Computed values

Task: estimate the r2SCAN result for Ba<sub>2</sub>Mg<sub>3</sub>AlGe<sub>4</sub> (P-4m2).
Answer: C<sub>abs</sub>/V of a small sphere in water (400–700 nm) 10 μm²/μm³ and C<sub>abs</sub>/V of a small sphere in water (700–1350 nm) 8.2 μm²/μm³

Task: estimate the r2SCAN result for Mn<sub>3</sub>Al (I4/mmm).
Answer: C<sub>abs</sub>/V of a small sphere in water (400–700 nm) 14 μm²/μm³ and C<sub>abs</sub>/V of a small sphere in water (700–1350 nm) 5.9 μm²/μm³

Q: What does r2SCAN give for Sc4Hf3ZrN8 (R-3m)?
A: The C<sub>abs</sub>/V of a small sphere in water (400–700 nm) is 45 μm²/μm³ and the C<sub>abs</sub>/V of a small sphere in water (700–1350 nm) is 2.5 μm²/μm³.

Task: estimate the r2SCAN result for LaNiPt (P-6m2).
Answer: C<sub>abs</sub>/V of a small sphere in water (400–700 nm) 12 μm²/μm³ and C<sub>abs</sub>/V of a small sphere in water (700–1350 nm) 4.2 μm²/μm³

Q: What does r2SCAN give for NiPd2As2 (Ibam)?
A: The C<sub>abs</sub>/V of a small sphere in water (400–700 nm) is 14 μm²/μm³ and the C<sub>abs</sub>/V of a small sphere in water (700–1350 nm) is 4.1 μm²/μm³.

Q: What does r2SCAN give for ScNb3C4 (Cmmm)?
A: The C<sub>abs</sub>/V of a small sphere in water (400–700 nm) is 12 μm²/μm³ and the C<sub>abs</sub>/V of a small sphere in water (700–1350 nm) is 11 μm²/μm³.

Q: What does r2SCAN give for Pt (I4/mmm)?
A: The C<sub>abs</sub>/V of a small sphere in water (400–700 nm) is 11 μm²/μm³ and the C<sub>abs</sub>/V of a small sphere in water (700–1350 nm) is 2.1 μm²/μm³.

Task: estimate the r2SCAN result for BaCu2Sn (P63/mmc).
Answer: C<sub>abs</sub>/V of a small sphere in water (400–700 nm) 24 μm²/μm³ and C<sub>abs</sub>/V of a small sphere in water (700–1350 nm) 5.5 μm²/μm³

Task: estimate the r2SCAN result for Mg<sub>2</sub>Pd<sub>3</sub>Bi<sub>2</sub> (R3m).
Answer: C<sub>abs</sub>/V of a small sphere in water (400–700 nm) 15 μm²/μm³ and C<sub>abs</sub>/V of a small sphere in water (700–1350 nm) 9.8 μm²/μm³

Task: estimate the r2SCAN result for Ba4Pd3Ga (Pmm2).
Answer: C<sub>abs</sub>/V of a small sphere in water (400–700 nm) 22 μm²/μm³ and C<sub>abs</sub>/V of a small sphere in water (700–1350 nm) 8.0 μm²/μm³

Task: estimate the r2SCAN result for Hf<sub>4</sub>MoPd (P4/mmm).
Answer: C<sub>abs</sub>/V of a small sphere in water (400–700 nm) 13 μm²/μm³ and C<sub>abs</sub>/V of a small sphere in water (700–1350 nm) 5.4 μm²/μm³

Q: What does r2SCAN give for HfNbSn (I4/mmm)?
A: The C<sub>abs</sub>/V of a small sphere in water (400–700 nm) is 14 μm²/μm³ and the C<sub>abs</sub>/V of a small sphere in water (700–1350 nm) is 5.1 μm²/μm³.

Task: estimate the r2SCAN+rVV10 result for Zr2BCl2 (R-3m).
Answer: C<sub>abs</sub>/V of a small sphere in water (400–700 nm) 17 μm²/μm³ and C<sub>abs</sub>/V of a small sphere in water (700–1350 nm) 13 μm²/μm³

Task: estimate the r2SCAN result for D023 HfAl<sub>3</sub>.
Answer: C<sub>abs</sub>/V of a small sphere in water (400–700 nm) 11 μm²/μm³ and C<sub>abs</sub>/V of a small sphere in water (700–1350 nm) 3.9 μm²/μm³

Q: What does r2SCAN give for TiPd12In3 (P4/mmm)?
A: The C<sub>abs</sub>/V of a small sphere in water (400–700 nm) is 13 μm²/μm³ and the C<sub>abs</sub>/V of a small sphere in water (700–1350 nm) is 3.4 μm²/μm³.

Task: estimate the r2SCAN result for MnRhCuSn (F-43m).
Answer: C<sub>abs</sub>/V of a small sphere in water (400–700 nm) 18 μm²/μm³ and C<sub>abs</sub>/V of a small sphere in water (700–1350 nm) 9.7 μm²/μm³

Task: estimate the r2SCAN result for ScNi (Cmcm).
Answer: C<sub>abs</sub>/V of a small sphere in water (400–700 nm) 16 μm²/μm³ and C<sub>abs</sub>/V of a small sphere in water (700–1350 nm) 5.4 μm²/μm³

Q: What does r2SCAN give for Ti<sub>4</sub>C<sub>2</sub>O (C2/m)?
A: The C<sub>abs</sub>/V of a small sphere in water (400–700 nm) is 16 μm²/μm³ and the C<sub>abs</sub>/V of a small sphere in water (700–1350 nm) is 5.0 μm²/μm³.

Q: What does r2SCAN give for Sc<sub>2</sub>Rh<sub>5</sub>Ga (Pbam)?
A: The C<sub>abs</sub>/V of a small sphere in water (400–700 nm) is 11 μm²/μm³ and the C<sub>abs</sub>/V of a small sphere in water (700–1350 nm) is 5.9 μm²/μm³.

Task: estimate the r2SCAN result for Ag<sub>2</sub>Au<sub>5</sub>Sb (Cmmm).
Answer: C<sub>abs</sub>/V of a small sphere in water (400–700 nm) 21 μm²/μm³ and C<sub>abs</sub>/V of a small sphere in water (700–1350 nm) 2.8 μm²/μm³

Task: estimate the r2SCAN result for Zr<sub>2</sub>Pd<sub>3</sub>Si<sub>4</sub> (Cmce).
Answer: C<sub>abs</sub>/V of a small sphere in water (400–700 nm) 13 μm²/μm³ and C<sub>abs</sub>/V of a small sphere in water (700–1350 nm) 4.9 μm²/μm³

Q: What does r2SCAN give for ScHfRuAl (P4mm)?
A: The C<sub>abs</sub>/V of a small sphere in water (400–700 nm) is 10 μm²/μm³ and the C<sub>abs</sub>/V of a small sphere in water (700–1350 nm) is 3.1 μm²/μm³.

Q: What does r2SCAN give for La3CS2 (C2/c)?
A: The C<sub>abs</sub>/V of a small sphere in water (400–700 nm) is 13 μm²/μm³ and the C<sub>abs</sub>/V of a small sphere in water (700–1350 nm) is 16 μm²/μm³.

Task: estimate the r2SCAN result for Ba2In4Ga3Al (P-4m2).
Answer: C<sub>abs</sub>/V of a small sphere in water (400–700 nm) 11 μm²/μm³ and C<sub>abs</sub>/V of a small sphere in water (700–1350 nm) 4.8 μm²/μm³